Computed values

| Crystal | Space group | Case | Functional | Remark | Result |
|---|---|---|---|---|---|
| RbGaTe2 | I4/mcm | - | PET-OMAD-S (machine-learned potential) | - | lowest ω_opt(Γ) (< 0 if imaginary) 45.91 cm⁻¹ |
| Al6NP2As3 | P3m1 | - | GFN1-xTB (tight binding) | - | lowest ω_opt(Γ) (< 0 if imaginary) 34.00 cm⁻¹ |
| Ge1 N4 Sn1 Zn2 | I-4, tetragonal | -1% uniaxial strain along [001] | PBEsol | - | lowest ω_opt(Γ) (< 0 if imaginary) 150.9 cm⁻¹; orientation-averaged phonon thermal conductivity at 300 K 44.41 W/mK; lattice thermal conductivity perpendicular to the c axis at 300 K 43.35 W/mK; c-axis lattice thermal conductivity at 300 K 46.53 W/mK; average lattice thermal conductivity of the isotopically pure crystal at 300 K 48.30 W/mK |
| Hg2 Se3 Te1 Zn2 | Cm, monoclinic | - | r2SCAN | - | lowest ω_opt(Γ) (< 0 if imaginary) 20.15 cm⁻¹ |
| Ag1 Be1 Cu1 Ge1 S4 | I-4, tetragonal | - | HSE06 | - | lowest ω_opt(Γ) (< 0 if imaginary) 70.66 cm⁻¹ |
| Cr1 O1 | P4_2/mmc, tetragonal | - | r2SCAN | not the ground state | lowest ω_opt(Γ) (< 0 if imaginary) 211.7 cm⁻¹ |
| Ba1 Mg1 O2 | P4/nmm, tetragonal | - | SevenNet-l3i5 (machine-learned potential) | - | lowest ω_opt(Γ) (< 0 if imaginary) 76.37 cm⁻¹ |
| Hf2 Se4 Te2 Zr1 | P3m1, trigonal | at 1 GPa | rVV10 | - | lowest ω_opt(Γ) (< 0 if imaginary) 20.63 cm⁻¹ |
| Al1 As4 Ga5 P2 | R3, rhombohedral | +2.4% uniaxial strain along [1-100] | SevenNet-0 (machine-learned potential) | - | lowest ω_opt(Γ) (< 0 if imaginary) 74.31 cm⁻¹ |
| Ba1 Ca1 Cs2 Se4 Zn1 | Cm, monoclinic | +1% biaxial strain in the (010) plane | PBEsol | - | lowest ω_opt(Γ) (< 0 if imaginary) 26.07 cm⁻¹; average ε_∞ 4.626; mean long-wavelength refractive index 2.151 |
| Al1 Ga1 Ir2 | P4/mmm, tetragonal | - | PBEsol | - | lowest ω_opt(Γ) (< 0 if imaginary) 90.97 cm⁻¹; phonon resistivity ρ_ph perpendicular to c at T = 300 K 8.233 uOhm cm; phonon contribution to the c-axis resistivity at 300 K 9.633 uOhm cm; λ 0.168; electron mean free path (EMFP) at 300 K 32.47 nm |
| S7 Se3 Sn3 Zr2 | P3m1, trigonal | - | MACE-MPA-0+D3(BJ) (machine-learned potential) | - | lowest ω_opt(Γ) (< 0 if imaginary) 13.39 cm⁻¹ |
| LaRh2Zn3 | P6/mmm | +2% uniaxial strain along [1-100] | HSE06 | - | lowest ω_opt(Γ) (< 0 if imaginary) 84.78 cm⁻¹ |
| CoSi | Immm | +1.12% shear strain between [010] and [001] | r2SCAN | - | lowest ω_opt(Γ) (< 0 if imaginary) 184.8 cm⁻¹ |
| W4Mo3 | R3m | - | MACE-MPA-0 (machine-learned potential) | - | lowest ω_opt(Γ) (< 0 if imaginary) 134.4 cm⁻¹ |
| Ba2 O6 Sn1 Ti1 | Fm-3m, cubic | at 1.5 GPa | r2SCAN | - | lowest ω_opt(Γ) (< 0 if imaginary) 128.4 cm⁻¹; orientation-averaged phonon thermal conductivity at 300 K 8.946 W/mK; average lattice thermal conductivity of the isotopically pure crystal at 300 K 9.040 W/mK |
| S1 Se1 Sn6 Te4 | P3m1, trigonal | on the lattice of Ge6SSeTe4 | rVV10 | - | lowest ω_opt(Γ) (< 0 if imaginary) 39.02 cm⁻¹ |
| Br1 H1 Te1 Zr1 | R3m, rhombohedral | - | r2SCAN+D3(BJ) | - | lowest ω_opt(Γ) (< 0 if imaginary) 107.5 cm⁻¹ |
| SrCa2Au3 | P4/mmm | - | PBEsol | - | lowest ω_opt(Γ) (< 0 if imaginary) 46.47 cm⁻¹; phonon resistivity ρ_ph perpendicular to c at T = 300 K 12.54 uOhm cm; phonon contribution to the c-axis resistivity at 300 K 15.49 uOhm cm; λ 0.362; electron mean free path (EMFP) at 300 K 8.439 nm |
| Au2MgZnAs2 | P-4m2 | - | HSE06 | - | lowest ω_opt(Γ) (< 0 if imaginary) -47.44 cm⁻¹ |
| Ge1 Hg1 S1 | P3m1, trigonal | +1.2% biaxial strain in the (0001) plane | r2SCAN+rVV10 | - | lowest ω_opt(Γ) (< 0 if imaginary) 24.06 cm⁻¹ |
| Pd2 Tl3 | P-3m1, trigonal | -1.6% biaxial strain in the (10-10) plane | r2SCAN | - | lowest ω_opt(Γ) (< 0 if imaginary) 52.15 cm⁻¹ |
| Al3 As5 Ga1 In1 | Imm2, orthorhombic | on the lattice of InGaAl3P5 | r2SCAN | - | lowest ω_opt(Γ) (< 0 if imaginary) 45.01 cm⁻¹; average ε_∞ 8.869; mean long-wavelength refractive index 2.978 |
| Ca2 O7 V2 | P-1, triclinic | - | r2SCAN | - | lowest ω_opt(Γ) (< 0 if imaginary) 62.78 cm⁻¹; average ε_∞ 3.774; mean long-wavelength refractive index 1.943 |
| In1 Mg4 Nb1 O8 | F-43m, cubic | - | PBEsol | - | lowest ω_opt(Γ) (< 0 if imaginary) 129.5 cm⁻¹; average ε_∞ 3.722; orientation-averaged phonon thermal conductivity at 300 K 9.852 W/mK; average lattice thermal conductivity of the isotopically pure crystal at 300 K 9.879 W/mK; mean long-wavelength refractive index 1.929; birefringence (n_e − n_o) 0.000 |
| Ag1 F6 Na1 | R-3m, rhombohedral | at 1.5 GPa | PET-OMat-S (machine-learned potential) | - | lowest ω_opt(Γ) (< 0 if imaginary) -32.46 cm⁻¹ |
| chalcopyrite MgSiP2 | I-42d, tetragonal | +1.5% shear strain between [100] and [001] | PBEsol | - | lowest ω_opt(Γ) (< 0 if imaginary) 114.8 cm⁻¹ |
| Ca2 Li1 O1 P1 | P4/mmm, tetragonal | - | PBEsol+D3 | - | lowest ω_opt(Γ) (< 0 if imaginary) 120.7 cm⁻¹ |
| Br1 Cl1 Lu1 Sc1 Te2 | Pmm2, orthorhombic | -1.5% biaxial strain in the (001) plane | PET-OMAD-S+D3(BJ) (machine-learned potential) | - | lowest ω_opt(Γ) (< 0 if imaginary) 31.48 cm⁻¹ |
| Mg5 S1 Se4 | R3m, rhombohedral | - | SevenNet-l3i5+D3(BJ) (machine-learned potential) | - | lowest ω_opt(Γ) (< 0 if imaginary) 34.24 cm⁻¹ |
| Al3 As1 B1 P3 | Pm, monoclinic | - | HSE06 | - | lowest ω_opt(Γ) (< 0 if imaginary) 88.28 cm⁻¹ |
| Al3 Cu1 Ga2 Mg3 | P-62m, hexagonal | - | HSE06 | - | lowest ω_opt(Γ) (< 0 if imaginary) 121.2 cm⁻¹ |